Simulation summary

We ran DFT-PBEsol on EuPtGe3(100) [I4mm, #107] (4.4 Å thick film) and found that its mean nearest-neighbour (NN) spacing is 2.628 Å, its separation of the film's two opposite outermost atomic planes is 2.985 Å and its shortest nearest-neighbor distance is 2.480 Å.

When YNbSi(100) [I4/mmm, #139] (7.9 Å thick film) is calculated with DFT-r2SCAN, the mean nearest-neighbour (NN) spacing is 2.747 Å, the separation of the film's two opposite outermost atomic planes is 6.028 Å and the shortest nearest-neighbor distance is 2.637 Å.

When a (010)-cut slab of Hf3Pd2NiGaAl2 (~12 Å thick ({10-10} of the parent hexagonal lattice), outermost Pd replaced by Cu) is calculated with DFT-PBEsol, the mean nearest-neighbour (NN) spacing is 2.574 Å, the vertical distance between the top and bottom atoms is 10.43 Å and the distance from a substituent to the closest unsubstituted atom of the slab is 2.644 Å.

We ran DFT-HSE06 on CdZn2S2Se(11-20) [R3m, #160] (9.8 Å thick film) and found that its mean nearest-neighbour (NN) spacing is 2.372 Å, its separation of the film's two opposite outermost atomic planes is 8.932 Å and its shortest nearest-neighbor distance is 2.249 Å.

When the (100) surface of CsCo2S2 [I4/mmm] (7.4 Å film) is calculated with DFT-PBEsol, the mean nearest-neighbour (NN) spacing is 2.401 Å, the separation of the film's two opposite outermost atomic planes is 6.094 Å and the shortest nearest-neighbor distance is 2.057 Å.

When Fe3Ni8(001) [C2/m, #12] (8.6 Å thick film) is calculated with DFT-r2SCAN, the mean nearest-neighbour (NN) spacing is 2.422 Å, the separation of the film's two opposite outermost atomic planes is 7.671 Å and the shortest nearest-neighbor distance is 2.377 Å.

When CsCl2(010) [C2/m, #12] (9.4 Å thick film) is calculated with DFT-PBEsol, the mean nearest-neighbour (NN) spacing is 2.696 Å, the separation of the film's two opposite outermost atomic planes is 7.263 Å and the shortest nearest-neighbor distance is 2.144 Å.

When a two-dimensional structure of GeO [Pmn2_1, #31] (1 layer thick) is calculated with r2SCAN+rVV10, the mean nearest-neighbour (NN) spacing is 1.933 Å, the vertical distance between the top and bottom atoms is 2.311 Å, the cell length a is 2.956 Å and the b-axis lattice constant is 4.190 Å.

When Ca2FeN2(001) [C2/m, #12] (5.6 Å thick film) is calculated with DFT-PBEsol (remark: not the ground state), the mean nearest-neighbour (NN) spacing is 1.992 Å, the separation of the film's two opposite outermost atomic planes is 4.601 Å and the shortest nearest-neighbor distance is 1.743 Å.

We ran DFT-PBEsol on a (110)-cut slab of Cs2CrF6 (~13 Å thick, outermost F replaced by Br) and found that its mean nearest-neighbour (NN) spacing is 2.184 Å, its vertical distance between the top and bottom atoms is 13.60 Å and its distance from a substituent to the closest unsubstituted atom of the slab is 2.480 Å.

We ran DFT-PBEsol on RhCo4(001) [I4/mmm, #139] (8.7 Å thick film) and found that its mean nearest-neighbour (NN) spacing is 2.411 Å, its separation of the film's two opposite outermost atomic planes is 6.878 Å and its shortest nearest-neighbor distance is 2.379 Å.

We ran DFT-r2SCAN on Y3Sn7(100) [Cmmm, #65] (4.4 Å thick film) and found that its mean nearest-neighbour (NN) spacing is 3.001 Å, its separation of the film's two opposite outermost atomic planes is 2.725 Å and its shortest nearest-neighbor distance is 2.883 Å.

When a (10-10)-cut slab of Sc2InN (around 14 Å in thickness, indices relative to the ordered structure's axes, outermost In exchanged for Al) is calculated with DFT-PBEsol, the mean nearest-neighbour (NN) spacing is 2.382 Å, the vertical distance between the top and bottom atoms is 12.73 Å and the distance from a substituent to the closest unsubstituted atom of the slab is 2.955 Å.

When the (101) surface plane of VO2(R) (7.2 Å thick film) is calculated with DFT-r2SCAN, the mean nearest-neighbour (NN) spacing is 1.754 Å, the separation of the film's two opposite outermost atomic planes is 6.255 Å and the shortest nearest-neighbor distance is 1.668 Å.

When the (100) surface of CaCoNiSi2 [I-4m2] (5.8 Å film) is calculated with DFT-r2SCAN, the mean nearest-neighbour (NN) spacing is 2.375 Å, the separation of the film's two opposite outermost atomic planes is 4.172 Å and the shortest nearest-neighbor distance is 2.180 Å.

When MnCo3(0001) [R-3m, #166] (3.9 Å thick film) is calculated with DFT-PBEsol, the mean nearest-neighbour (NN) spacing is 2.378 Å, the separation of the film's two opposite outermost atomic planes is 2.688 Å and the shortest nearest-neighbor distance is 2.344 Å.